formula, space group, functional, result
CsScVBr6, P312, hybrid DFT (HSE06), calculated electronic band gap 3.23 eV
orthorhombic intermetallic La₃RhAu, "Cmcm, No. 63", DFT (r2SCAN), DOS at E_F 0.86 per eV per atom